H interstitial in amorphous In-Ga-Zn-O (In:Ga:Zn = 1:3:2), site average
functional: HISS + transition-state theory with r2SCAN prefactors
remark: a learned potential made the glass; not checked against measurements; in r2SCAN it would probably ionise first at some sites; a larger cell would probably lower r2SCAN's barrier at some sites
log10(rate/s⁻¹) at T = 100 °C, hydroxyl formation from H bound to metal, lowest-barrier hop, defect charge -1: -2.9
log10(rate/s⁻¹) at T = 250 °C, hydroxyl formation from H bound to metal, lowest-barrier hop, defect charge -1: 1.6
log10(rate/s⁻¹) at T = 400 °C, hydroxyl formation from H bound to metal, lowest-barrier hop, defect charge -1: 4.2

O vacancy occupied by two H atoms in amorphous InGaZnO4 with a cooling rate of 3 K ps⁻¹, site average
functional: HSE06 + transition-state theory with r2SCAN prefactors
remark: a learned potential made the glass; not checked against measurements; in r2SCAN it would probably ionise first at some sites
log10 of the hop rate (s⁻¹) for the lowest-barrier H jump between metal atoms, charge state 0, 100 °C: 3.4
log10 of the hop rate (s⁻¹) for the lowest-barrier H jump between metal atoms, charge state 0, 250 °C: 6.2
log10 of the hop rate (s⁻¹) for the lowest-barrier H jump between metal atoms, charge state 0, 400 °C: 7.8

two H at a single O vacancy site in amorphous In Ga Zn oxide with In, Ga and Zn in the atomic ratio 2:1:1, site average
functional: HSE06 + transition-state theory with r2SCAN prefactors
remark: a learned potential made the glass; not checked against measurements
log10 of the hop rate (s⁻¹) for the lowest-barrier H jump between metal atoms, charge state 0, 100 °C: 6.0
log10 of the hop rate (s⁻¹) for the lowest-barrier H jump between metal atoms, charge state 0, 250 °C: 8.0
log10 of the hop rate (s⁻¹) for the lowest-barrier H jump between metal atoms, charge state 0, 400 °C: 9.2

two H at a single O vacancy site in amorphous In Ga Zn oxide with In, Ga and Zn in the atomic ratio 1:1:2, site average
functional: HISS + transition-state theory with r2SCAN prefactors
remark: a learned potential made the glass; not checked against measurements; in r2SCAN it would probably ionise first at some sites
log10 of the hop rate (s⁻¹) for the lowest-barrier H jump between metal atoms, charge state 0, 100 °C: -0.3
log10 of the hop rate (s⁻¹) for the lowest-barrier H jump between metal atoms, charge state 0, 250 °C: 3.6
log10 of the hop rate (s⁻¹) for the lowest-barrier H jump between metal atoms, charge state 0, 400 °C: 5.8

H interstitial in amorphous In-Ga-Zn-O (In:Ga:Zn = 2:1:3), site average
functional: HSE06 (relaxed in HSE06) + transition-state theory with r2SCAN prefactors
remark: a learned potential made the glass; not checked against measurements
log10(k/s⁻¹) for the lowest-barrier proton transfer between O atoms at 100 °C, q = +1: 6.6
log10(k/s⁻¹) for the lowest-barrier proton transfer between O atoms at 250 °C, q = +1: 8.2
log10(k/s⁻¹) for the lowest-barrier proton transfer between O atoms at 400 °C, q = +1: 9.3

two H at a single O vacancy site in amorphous In Ga Zn oxide with In, Ga and Zn in the atomic ratio 1:1:4, site average
functional: DD-PBE0 + transition-state theory with r2SCAN prefactors
remark: a learned potential made the glass; not checked against measurements
log10 of the hop rate (s⁻¹) for the lowest-barrier H jump between metal atoms, charge state 0, 100 °C: 2.4
log10 of the hop rate (s⁻¹) for the lowest-barrier H jump between metal atoms, charge state 0, 250 °C: 5.4
log10 of the hop rate (s⁻¹) for the lowest-barrier H jump between metal atoms, charge state 0, 400 °C: 7.0

interstitial H2 in amorphous InGaZnO_x (In:Ga:Zn = 3:1:2), averaged over void-adjacent sites
functional: HSE06 + transition-state theory with r2SCAN prefactors
remark: a learned potential made the glass; not checked against measurements
log₁₀(k/s⁻¹), H2 to M–H + hydroxyl via the lowest barrier, charge state 0, 100 °C: 5.0
log₁₀(k/s⁻¹), H2 to M–H + hydroxyl via the lowest barrier, charge state 0, 250 °C: 6.9
log₁₀(k/s⁻¹), H2 to M–H + hydroxyl via the lowest barrier, charge state 0, 400 °C: 8.0

single H substituting for one O in amorphous In–Zn oxide of composition In:Zn = 2:1, site average
functional: HSE06 + transition-state theory with r2SCAN prefactors
remark: a learned potential made the glass; not checked against measurements; in r2SCAN it would probably ionise first at some sites
log10(rate/s⁻¹) at T = 100 °C, hydroxyl formation from H bound to metal, lowest-barrier hop, defect charge +1: -2.0
log10(rate/s⁻¹) at T = 250 °C, hydroxyl formation from H bound to metal, lowest-barrier hop, defect charge +1: 2.3
log10(rate/s⁻¹) at T = 400 °C, hydroxyl formation from H bound to metal, lowest-barrier hop, defect charge +1: 4.7

V_OH defect (one H inside an O vacancy) in a-In-Ga-Zn-O with In:Ga:Zn = 1:3:6, site average
functional: HISS + transition-state theory with r2SCAN prefactors
remark: a learned potential made the glass; not checked against measurements
log10(rate/s⁻¹) at T = 100 °C, hydroxyl formation from H bound to metal, lowest-barrier hop, defect charge +1: -6.1
log10(rate/s⁻¹) at T = 250 °C, hydroxyl formation from H bound to metal, lowest-barrier hop, defect charge +1: -0.7
log10(rate/s⁻¹) at T = 400 °C, hydroxyl formation from H bound to metal, lowest-barrier hop, defect charge +1: 2.4

H interstitial in amorphous In-Ga-Zn-O (In:Ga:Zn = 1:2:1), site average
functional: HSE06 + transition-state theory with r2SCAN prefactors
remark: a learned potential made the glass; not checked against measurements; only 14 of 32 sites gave a value; in r2SCAN it would probably ionise first at some sites; a larger cell would probably lower r2SCAN's barrier at some sites
log10(rate/s⁻¹) at T = 100 °C, hydroxyl formation from H bound to metal, lowest-barrier hop, defect charge -1: -1.8
log10(rate/s⁻¹) at T = 250 °C, hydroxyl formation from H bound to metal, lowest-barrier hop, defect charge -1: 2.5
log10(rate/s⁻¹) at T = 400 °C, hydroxyl formation from H bound to metal, lowest-barrier hop, defect charge -1: 4.9

interstitial H2 in amorphous InGaZnO_x (In:Ga:Zn = 2:3:1), averaged over void-adjacent sites
functional: DD-PBE0 + transition-state theory with r2SCAN prefactors
remark: a learned potential made the glass; not checked against measurements
log₁₀(k/s⁻¹), H2 to M–H + hydroxyl via the lowest barrier, charge state 0, 100 °C: 4.1
log₁₀(k/s⁻¹), H2 to M–H + hydroxyl via the lowest barrier, charge state 0, 250 °C: 6.3
log₁₀(k/s⁻¹), H2 to M–H + hydroxyl via the lowest barrier, charge state 0, 400 °C: 7.5

interstitial H in amorphous In-Ga oxide (In:Ga = 1:5), mean over sites
functional: HSE06 (relaxed in HSE06) + transition-state theory with r2SCAN prefactors
remark: a learned potential made the glass; not checked against measurements
log10(k/s⁻¹) for the lowest-barrier proton transfer between O atoms at 100 °C, q = +1: 3.0
log10(k/s⁻¹) for the lowest-barrier proton transfer between O atoms at 250 °C, q = +1: 5.9
log10(k/s⁻¹) for the lowest-barrier proton transfer between O atoms at 400 °C, q = +1: 7.5

interstitial molecular H2 in amorphous gallium zinc oxide (Ga:Zn = 1:2), averaged over void-adjacent sites
functional: HSE06 (relaxed in HSE06) + transition-state theory with r2SCAN prefactors
remark: a learned potential made the glass; not checked against measurements
log10 of the lowest-energy-barrier H2 hop rate per second at 100 °C (charge 0): -0.1
log10 of the lowest-energy-barrier H2 hop rate per second at 250 °C (charge 0): 3.4
log10 of the lowest-energy-barrier H2 hop rate per second at 400 °C (charge 0): 5.3

two H trapped at one O vacancy in amorphous Ga–Zn–O with an Ga:Zn cation ratio of 1:1, site average
functional: DD-PBE0 + transition-state theory with r2SCAN prefactors
remark: a learned potential made the glass; not checked against measurements
lg of the lowest-barrier 2 metal–H → H2 rate in s⁻¹, 0 charge state, 100 °C: -6.0
lg of the lowest-barrier 2 metal–H → H2 rate in s⁻¹, 0 charge state, 250 °C: -0.4
lg of the lowest-barrier 2 metal–H → H2 rate in s⁻¹, 0 charge state, 400 °C: 2.8

interstitial H in amorphous In-Ga-Zn oxide (In:Ga:Zn = 3:2:1), mean over sites
functional: HSE06 (relaxed in HSE06) + transition-state theory with r2SCAN prefactors
remark: a learned potential made the glass; not checked against measurements
log10(k/s⁻¹) for the lowest-barrier proton transfer between O atoms at 100 °C, q = +1: 5.3
log10(k/s⁻¹) for the lowest-barrier proton transfer between O atoms at 250 °C, q = +1: 7.3
log10(k/s⁻¹) for the lowest-barrier proton transfer between O atoms at 400 °C, q = +1: 8.5

an interstitial H2 molecule in amorphous In-Ga-Zn oxide (In:Ga:Zn = 5:1:3), mean over sites beside voids
functional: HSE06 + transition-state theory with r2SCAN prefactors
remark: a learned potential made the glass; not checked against measurements
log10 of the lowest-energy-barrier H2 hop rate per second at 100 °C (charge 0): -4.1
log10 of the lowest-energy-barrier H2 hop rate per second at 250 °C (charge 0): 0.7
log10 of the lowest-energy-barrier H2 hop rate per second at 400 °C (charge 0): 3.3

interstitial molecular H2 in amorphous indium zinc oxide (In:Zn = 1:1), averaged over void-adjacent sites
functional: HSE06 + transition-state theory with r2SCAN prefactors
remark: a learned potential made the glass; not checked against measurements
log₁₀(k/s⁻¹), H2 to M–H + hydroxyl via the lowest barrier, charge state 0, 100 °C: 7.4
log₁₀(k/s⁻¹), H2 to M–H + hydroxyl via the lowest barrier, charge state 0, 250 °C: 8.7
log₁₀(k/s⁻¹), H2 to M–H + hydroxyl via the lowest barrier, charge state 0, 400 °C: 9.4

H_i in a-In-Zn-O (In:Zn = 5:1), site average
functional: HISS + transition-state theory with r2SCAN prefactors
remark: a learned potential made the glass; not checked against measurements; in r2SCAN it would probably ionise first at most sites; a larger cell would probably lower r2SCAN's barrier at some sites
log10 of the hop rate (s⁻¹) for the lowest-barrier H jump between metal atoms, charge state -1, 100 °C: 1.0
log10 of the hop rate (s⁻¹) for the lowest-barrier H jump between metal atoms, charge state -1, 250 °C: 4.5
log10 of the hop rate (s⁻¹) for the lowest-barrier H jump between metal atoms, charge state -1, 400 °C: 6.4

an O vacancy holding two H in amorphous In-Zn oxide (In:Zn = 1:3), mean over sites
functional: DD-PBE0 + transition-state theory with r2SCAN prefactors
remark: a learned potential made the glass; not checked against measurements; in r2SCAN it would probably ionise first at some sites; a larger cell would probably lower r2SCAN's barrier at most sites
lg of the lowest-barrier 2 metal–H → H2 rate in s⁻¹, 0 charge state, 100 °C: -3.1
lg of the lowest-barrier 2 metal–H → H2 rate in s⁻¹, 0 charge state, 250 °C: 1.6
lg of the lowest-barrier 2 metal–H → H2 rate in s⁻¹, 0 charge state, 400 °C: 4.2

missing oxygen atom in amorphous In-Ga-Zn oxide with In, Ga and Zn in the atomic ratio 1:4:1, site average
functional: HSE06 + transition-state theory with r2SCAN prefactors
remark: a learned potential made the glass; not checked against measurements
log10 of the vacancy hop rate (s⁻¹), lowest-barrier hop, charge state +2, 100 °C: 3.2
log10 of the vacancy hop rate (s⁻¹), lowest-barrier hop, charge state +2, 250 °C: 6.1
log10 of the vacancy hop rate (s⁻¹), lowest-barrier hop, charge state +2, 400 °C: 7.7

interstitial H2 in amorphous InGaZnO_x (In:Ga:Zn = 4:2:3), averaged over void-adjacent sites
functional: HSE06 + transition-state theory with r2SCAN prefactors
remark: a learned potential made the glass; not checked against measurements
log10 of the lowest-energy-barrier H2 hop rate per second at 100 °C (charge 0): -7.7
log10 of the lowest-energy-barrier H2 hop rate per second at 250 °C (charge 0): -1.9
log10 of the lowest-energy-barrier H2 hop rate per second at 400 °C (charge 0): 1.3

an interstitial H2 molecule in amorphous In-Ga-Zn oxide (In:Ga:Zn = 3:1:1), mean over sites beside voids
functional: DD-PBE0 + transition-state theory with r2SCAN prefactors
remark: a learned potential made the glass; not checked against measurements
log₁₀(k/s⁻¹), H2 to M–H + hydroxyl via the lowest barrier, charge state 0, 100 °C: 5.5
log₁₀(k/s⁻¹), H2 to M–H + hydroxyl via the lowest barrier, charge state 0, 250 °C: 7.4
log₁₀(k/s⁻¹), H2 to M–H + hydroxyl via the lowest barrier, charge state 0, 400 °C: 8.4

O-site vacancy in 1:5 Ga:Zn amorphous oxide (cation atomic ratio), site average
functional: HSE06 (relaxed in HSE06) + transition-state theory with r2SCAN prefactors
remark: a learned potential made the glass; not checked against measurements
log10 of the vacancy hop rate (s⁻¹), lowest-barrier hop, charge state +2, 100 °C: 2.4
log10 of the vacancy hop rate (s⁻¹), lowest-barrier hop, charge state +2, 250 °C: 5.5
log10 of the vacancy hop rate (s⁻¹), lowest-barrier hop, charge state +2, 400 °C: 7.2

O-site vacancy in 5:1 Ga:Zn amorphous oxide (cation atomic ratio), site average
functional: DD-PBE0 + transition-state theory with r2SCAN prefactors
remark: a learned potential made the glass; not checked against measurements
log10 of the vacancy hop rate (s⁻¹), lowest-barrier hop, charge state +2, 100 °C: 2.6
log10 of the vacancy hop rate (s⁻¹), lowest-barrier hop, charge state +2, 250 °C: 5.7
log10 of the vacancy hop rate (s⁻¹), lowest-barrier hop, charge state +2, 400 °C: 7.3